{"compound": "triclinic Ba1 F6 Sn1 V1", "space_group": "P1, No. 1", "system": "recoil-free γ-ray resonance absorption by tin-119", "method": "DFT (r2SCAN)", "Sn isomer shift relative to CaSnO3 or SnO2 [mm/s]": 3.74, "quadrupole splitting ΔE_Q of Sn [mm/s]": 1.48, "EFG tensor eigenvalue V_zz for Sn [×10²¹ V/m²]": -17.4, "EFG asymmetry parameter η at the Sn site": 0.41}
{"compound": "tetragonal Fe1 Ge2 Ni1 Y1", "space_group": "I-4m2, No. 119", "method": "DFT (r2SCAN)", "mean atomic volume [A^3/atom]": 16}